Calculated properties

B2MoO6V in R-3 by r2SCAN+U => largest atomic moment 1.84 μB, magnetisation 0.61 T, lead of parallel spins over the best other order 3 meV per magnetic atom
HfCrGe in P-62m by DFT-PBE => largest atomic moment 1.75 μB, magnetisation 0.39 T, size of the spin polarisation at Fermi level 23 %, lead of parallel spins over the best other order 57 meV per magnetic atom